Simulation summary

Formula & System & Functional & Remark & Segregation energy from its most stable site in bulk Ir (negative if bound) [eV] \\
\hline
lateral H diffusion within the coincidence-lattice interface of Ir(111) on N-terminated TiN(111) & matched at 16:13 surface cells, rotated by 13.9°, TiN strained by 0.8% and 0.8% & GGA-PBEsol & the same calculation in r2SCAN missed its lab check; an idealized interface & -1.09 \\